NaLa2(CO3)3F [P-6m2, #187] by r2SCAN meta-GGA → average Bader volume of Na 8.0 Å3, average Bader volume of La 17.4 Å3, average Bader volume of C 3.2 Å3, average Bader volume of O 14.1 Å3, average Bader volume of F 14.8 Å3
Rb3Mn2Se4 [C2/c] by r2SCAN+rVV10 → average Bader volume of Rb 28.9 Å3, average Bader volume of Mn 14.7 Å3, average Bader volume of Se 40.9 Å3
NaBa3Si23 silicon clathrate by r2SCAN meta-GGA → average Bader volume of Na 9.3 Å3, average Bader volume of Ba 26.5 Å3, average Bader volume of Si 19.8 Å3
barium hexafluororhodate(IV) [R-3m, #166] by r2SCAN meta-GGA → average Bader volume of Ba 22.9 Å3, average Bader volume of Rh 10.5 Å3, average Bader volume of F 13.8 Å3
TiCoIrIn [F-43m, #216] by r2SCAN meta-GGA → average Bader volume of Ti 9.6 Å3, average Bader volume of Co 13.6 Å3, average Bader volume of Ir 22.3 Å3, average Bader volume of In 14.9 Å3
Ca2Au3ZnGe4 [P-4m2, #115] by r2SCAN meta-GGA → average Bader volume of Ca 14.2 Å3, average Bader volume of Au 25.8 Å3, average Bader volume of Zn 15.3 Å3, average Bader volume of Ge 19.8 Å3
CsCa3Cu4Cl12 [R32] by r2SCAN+U+rVV10 → average Bader volume of Cs 38.7 Å3, average Bader volume of Ca 13.1 Å3, average Bader volume of Cu 17.7 Å3, average Bader volume of Cl 34.2 Å3
CaGa5 [Immm] by r2SCAN meta-GGA → average Bader volume of Ca 14.3 Å3, average Bader volume of Ga 20.9 Å3
Ca3Pt2In [Immm, #71] by r2SCAN meta-GGA → average Bader volume of Ca 14.4 Å3, average Bader volume of Pt 37.8 Å3, average Bader volume of In 27.6 Å3
CeOI [P4/nmm, #129] by r2SCAN+rVV10 → average Bader volume of Ce 19.3 Å3, average Bader volume of O 13.0 Å3, average Bader volume of I 44.6 Å3
RbNa6BiO6 [R-3m, #166] by r2SCAN meta-GGA → average Bader volume of Rb 27.9 Å3, average Bader volume of Na 8.6 Å3, average Bader volume of Bi 13.6 Å3, average Bader volume of O 18.8 Å3
Ca8MgRh2 [C2/m, #12] by r2SCAN meta-GGA → average Bader volume of Ca 20.2 Å3, average Bader volume of Mg 68.5 Å3, average Bader volume of Rh 58.7 Å3
Sr2Ag7 [Cmcm, #63] by r2SCAN meta-GGA → average Bader volume of Sr 19.2 Å3, average Bader volume of Ag 22.6 Å3
Bi2CuMnSe5 [Cmc2_1, #36] by r2SCAN+rVV10 → average Bader volume of Bi 24.5 Å3, average Bader volume of Cu 13.3 Å3, average Bader volume of Mn 11.8 Å3, average Bader volume of Se 28.0 Å3
Sr2AgZn3Si4 [P-4m2, #115] by r2SCAN meta-GGA → average Bader volume of Sr 18.1 Å3, average Bader volume of Ag 20.7 Å3, average Bader volume of Zn 16.3 Å3, average Bader volume of Si 21.9 Å3
Pb4Bi2Te2Se5 [R-3m, #166] by r2SCAN+rVV10 → average Bader volume of Pb 25.6 Å3, average Bader volume of Bi 26.2 Å3, average Bader volume of Te 41.5 Å3, average Bader volume of Se 31.9 Å3